Task: estimate the r2SCAN+rVV10 result for the point defect Cr_V (site 2 of 2) in V3Mo8 [#12] (sublattice concentration 1/9).
Answer: substitution energy 0.84 eV

Task: estimate the r2SCAN result for the point defect Co_Ru in RuNi7 [#225] (sublattice concentration 1/4).
Answer: substitution energy -0.49 eV

Task: estimate the r2SCAN result for Au substituting for Ag (next to 10 Ag and 2 Pd) in Pd2Ag7 [P-31m] (1 in 21).
Answer: substitution energy -0.21 eV

Q: What does r2SCAN give for the point defect Zn_Ni in gamma′-Ni3Al (sublattice concentration 1/24)?
A: The substitution energy is 0.05 eV.

Task: estimate the r2SCAN result for the point defect Ru_Si in hexagonal CrSi2 (sublattice concentration 1/18).
Answer: substitution energy 2.22 eV

Q: What does PBEsol give for the point defect Sc_Pt (4-fold site) in Pt2Si [#157] (sublattice concentration 1/18)?
A: The substitution energy is -0.04 eV.

Task: estimate the HSE06 result for the point defect Cd_Au (4-fold site) in BaAu2GaAl [#67] (sublattice concentration 1/12).
Answer: substitution energy 0.83 eV

Task: estimate the PET-OMAD-S (machine-learned potential) result for the point defect Bi_Sb in enargite-type Cu3SbS4 (sublattice concentration 1/4).
Answer: substitution energy 0.08 eV